Calculations on an O atom (in NO; bonded to N, and to Si of the surface) of reacted NO (turned into CH3NO (with CH3 from the slab, on Si)) on amorphous SiO2 bearing 4.1 silicon-bound CH3 groups per square nanometer (at a coverage of 0.69/nm²) with r2SCAN ΔSCF on r2SCAN+rVV10 geometries (remark: not checked against measurements; one small patch, and a learned potential made the glass; other products may be lower) yield a ΔBE(O 1s) vs. gas-phase H2O (reference O bonded to 2 H) of -1.62 eV, an initial-state contribution to the O 1s core-level shift relative to O bonded to 2 H in gas-phase H2O of 1.12 eV and an O 1s final-state shift (screening part only) vs. O bonded to 2 H in H2O(g) of -2.74 eV.
With r2SCAN ΔSCF, we obtain for the O atom (of those within 4 Å) whose 1s level changes most at an O vacancy holding one H (charge -1; with two electrons trapped on metals) in amorphous multicomponent oxide with In, Ga and Zn cations in a mole ratio of 5:1:6 (remark: not checked against measurements; a learned potential made the glass; without the cell's charged background, about 0.2 eV higher per unit of positive charge; most sites may ionize in a larger cell; some sites aren't minima in HSE06; some sites include a lasting rearrangement of the glass; most sites are probably less stable than at charge +1) an average O 1s chemical shift from the mean oxygen binding energy in the defect-free film (28 sites) of -0.30 eV, an O 1s core-level shift (CLS) from the mean O 1s BE of the defect-free film, minimum across 28 sites of -1.34 eV and a ΔBE(O 1s) relative to the O mean in the defect-free film (max of 28 sites) of 0.75 eV.
Calculations on a hydroxyl's O at interstitial H (charge -1; with two electrons trapped on metals) in amorphous indium zinc oxide with an atomic In:Zn ratio of 2:1 with r2SCAN ΔSCF (remark: a learned potential made the glass; without the cell's charged background, about 0.2 eV higher per unit of positive charge; most sites may ionize in a larger cell; some sites aren't minima in HSE06; most sites include a lasting rearrangement of the glass; most sites are probably less stable than at charge +1) yield an O 1s XPS binding energy shift from the oxygen average of the defect-free film, mean of the 3 sites coordinated to 1 In and 1 Zn of 0.85 eV and an O 1s XPS binding energy shift from the oxygen average of the defect-free film, mean of the 9 sites coordinated to 1 In and 2 Zn of 1.22 eV.
Calculations on the H-Y pair (H(i)–Y(Al)) in α-alumina (charge -1, atom: O with 3 Al at 1.82 to 1.93 Å and 1 Y at 2.10 Å, 2.1 Å from the defect) with r2SCAN ΔSCF (remark: such values missed their lab check) yield an E_B(O 1s) − E_B(O 1s, perfect crystal) of -0.87 eV, an initial-state term of ΔE_B(O 1s) (defective minus perfect crystal) of -0.81 eV and a final-state contribution to the O 1s core-level shift relative to the perfect crystal of -0.06 eV.
With RPBE ΔSCF on r2SCAN+rVV10 geometries, we obtain for an O atom (bonded to C and Si) of intact adsorbed Si(OEt)4 on TaN(100) (cubic, clean, distorted) (at a coverage of 0.65/nm²) (remark: not checked against measurements; the thin slab distorts; the surface is metastable, as it has a lower form; the slab is probably too thin, so it may be 0.4 eV off; the hole is probably overscreened in this small cell) a core-level O 1s binding-energy shift (relative to O bonded to C and Si in gaseous Si(OEt)4, after adding the adsorbate-free surface's work function) of -0.87 eV.
With LAK ΔSCF on r2SCAN geometries, we obtain for an O atom (neighbours Ga at 1.84 Å (which has 4 O), Zn at 1.94 Å (4 O), Zn at 2.20 Å (5 O), Zn at 2.40 Å (5 O); 3.26 Å from the defect) at an O vacancy (charge +2; the missing O was bonded to 2 In and 2 Zn; nearest metals Zn at 2.4 Å, In at 2.6 Å, Zn at 2.6 Å, In at 2.7 Å and In at 3.3 Å) in amorphous multicomponent oxide with In, Ga and Zn cations in a mole ratio of 5:1:3 (remark: not checked against measurements; a learned potential made the glass; includes a lasting rearrangement of the glass; without the cell's charged background, about 0.2 eV higher per unit of positive charge) a ΔE_B(O 1s) with respect to the pristine-film O average of -0.21 eV.
With r2SCAN ΔSCF on r2SCAN+rVV10 geometries, we obtain for an O atom (in ClMoO2; bonded to Mo) of reacted MoO2Cl2 (split into ClMoO2 (on Ga and O) and Cl (on Ga)) on adsorbate-free β-Ga2O3(010) (at a coverage of 0.73/nm²) (remark: not checked against measurements; the surface is metastable, as it has a lower form; other products may be lower; less sure, as electrons probably drifted into a level that the hole pulls down) a chemical shift ΔE_b of the oxygen 1s binding energy relative to oxygen bonded to molybdenum in MoO2Cl2 vapour of -1.55 eV and a final-state relaxation contribution to the O 1s chemical shift from oxygen bonded to molybdenum in the free MoO2Cl2 molecule of -1.42 eV.
Calculations on an O atom (neighbours Ga at 1.86 Å (which has 4 O), Zn at 2.02 Å (3 O), Zn at 2.03 Å (5 O), Zn at 2.15 Å (4 O); 2.67 Å from the defect) at an O vacancy (charge 0; the missing O was bonded to 1 Ga and 3 Zn; nearest metals Zn at 1.5 Å, Ga at 1.7 Å, Zn at 2.2 Å, Zn at 2.2 Å and Zn at 3.3 Å) in amorphous gallium zinc oxide with an atomic Ga:Zn ratio of 1:2 with HSE06 ΔSCF on r2SCAN geometries (remark: not checked against measurements; a learned potential made the glass) yield a ΔE_B(O 1s) with respect to the pristine-film O average of -0.35 eV.
With PBEsol ΔSCF on r2SCAN+rVV10 geometries, we obtain for an O atom (in C2H3O2; bonded to C, and to Si of the surface) of reacted acetic acid (split into C2H3O2 (on Si) and H (on N)) on amorphous Si3N4 with 4.3 F and 4.3 NH per nm² (coverage 0.86 per nm²) (remark: not checked against measurements; one small patch, and a learned potential made the glass; the surface is metastable, as it has a lower form; other products may be lower) a chemical shift ΔE_b of the oxygen 1s binding energy relative to oxygen bonded to carbon in AcOH vapour of -0.63 eV.
Calculations on an O atom (bonded to 2 Si at 1.69 to 1.73 Å and 1 Al at 1.92 Å; 5.0 Å from the defect's centre; 2.6 Å into the amorphous SiO2 from the interface) at an O vacancy (charge +2; 0.5 Å into the amorphous Al2O3 from the interface) in a stack of a-Al2O3 on a-SiO2 with PBEsol ΔSCF on HSE06 geometries (remark: atoms' shifts narrowly missed their lab check; one small model of the interface; includes a wider rearrangement of the stack; includes this model's interface dipole) yield a core-level shift (CLS) of O 1s from its mean binding energy inside the pristine (defect-free) amorphous Al2O3 of 2.74 eV, a ΔE_init(O 1s) relative to the mean binding energy inside defect-free a-Al2O3 of 2.46 eV and an O 1s final-state shift, referenced to the mean peak position in the interior of the pristine amorphous Al2O3 of 0.28 eV.
Calculations on the Ti-P pair (Ti(Hf)–P(Si)) in zircon-type hafnium silicate (charge +1, atom: O with 1 P at 1.53 Å, 1 Hf at 2.18 Å and 1 Ti at 2.43 Å, 1.5 Å from the defect) with HSE06 ΔSCF on r2SCAN geometries (remark: such values missed their lab check) yield an E_B(O 1s) − E_B(O 1s, perfect crystal) of 1.12 eV.
Calculations on an O atom (bonded to 1 Si at 1.61 Å and 1 Ti at 1.89 Å with an angle of 116°; 4.2 Å from the defect's centre; 1.9 Å into the amorphous SiO2 from the electrode's outer plane) at La on Si's site (2.9 Å into the amorphous SiO2 from the electrode's outer plane) in a stack of TiN(001)/a-SiO2/TiN(001) (+1.7 O/nm²) with LAK ΔSCF on r2SCAN geometries (remark: atoms' shifts narrowly missed their lab check; one small model of the interface; atoms move off their sites) yield an O 1s chemical shift relative to the same atom in the absence of the defect of -2.74 eV.